r2SCAN+D3(BJ) run on Bi3SbSeTe5 in R3m finished: electron effective mass m* = 0.15 m₀
DFT (PBEsol) run on KScBi2O6 in R3 finished: electron effective mass m* = 0.42 m₀
DFT (PBEsol) run on orthorhombic gallium tantalate in No. 71 finished: electron effective mass m* = 1.11 m₀
DFT (PBEsol) run on Cd2ZnSSe2 in Cmc21, +2.4% uniaxial strain along [100] finished: electron effective mass m* = 0.09 m₀
rev-vdW-DF2 run on rhombohedral silver cyanide in No. 160 finished: electron effective mass m* = 0.62 m₀
r2SCAN meta-GGA run on monoclinic MgGeIn2Ga2O8 in No. 8 finished: electron effective mass m* = 0.95 m₀
r2SCAN+D3(BJ) run on CdGeO3 in R-3c finished: electron effective mass m* = 0.21 m₀
EV93 run on rhombohedral Ba3In4O9 in No. 155 finished: electron effective mass m* = 0.28 m₀
GLLB-SC run on Y6WS12 in R-3 finished: electron effective mass m* = 0.97 m₀
r2SCAN meta-GGA run on Ga2Al2B3N7 in Imm2 finished: electron effective mass m* = 0.60 m₀
LDA+U run on tetragonal LuAgS2 in No. 109 finished: electron effective mass m* = 0.23 m₀
M11-L run on tetragonal Na2ZnCdAs2 in No. 115 finished: electron effective mass m* = 0.12 m₀
HSE06 hybrid DFT run on ZnTe in P6422, at 2 GPa (remark: doubtful) finished: electron effective mass m* = 0.10 m₀ [lab value: ZnTe (cubic, F-43m) at ambient pressure: electron mass 0.122 m_e]
mBJ run on 2H-silicon finished: electron effective mass m* = 0.30 m₀ [lab value: Si (phase not stated): electron mass 0.19 m_e (lowest value of the anisotropic mass)]
WC run on monoclinic Sr2GeS3 in No. 15 finished: electron effective mass m* = 0.34 m₀
DFT (PBEsol) run on monoclinic Rb3Nb2S11 in No. 15, on the lattice of K3Nb2S11 (remark: doubtful: the differences between the cells may be largely numerical noise or rounding) finished: electron effective mass m* = 3.66 m₀
vdW-DF-cx run on monoclinic SbIn3S6 in No. 11 finished: electron effective mass m* = 0.41 m₀
LMBJ run on V2O5 in P-1 finished: electron effective mass m* = 2.14 m₀
r2SCAN meta-GGA run on orthorhombic SnZrO3 in No. 38, +0.5% biaxial strain in the (010) plane finished: electron effective mass m* = 0.38 m₀
r2SCAN meta-GGA run on trigonal PbSnZn2Te4 in No. 156 finished: electron effective mass m* = 0.54 m₀
DFT-LDA run on cubic Cu2MoO4 in No. 227 finished: electron effective mass m* = 1.78 m₀
DFT (PBEsol) run on tetragonal calcium indium sulfide in No. 97 finished: electron effective mass m* = 0.27 m₀
GLLB-SC run on triclinic Pb4H6Cl10Si4 in No. 2, at 3 GPa finished: electron effective mass m* = 0.69 m₀
r2SCAN meta-GGA run on trigonal silver thiogallate in No. 156, +3% uniaxial strain along [11-20], other dimensions held (remark: doubtful: the cells may differ in a second way, such as a distortion that only some of them made, so their differences needn't come from the stated change) finished: electron effective mass m* = 0.48 m₀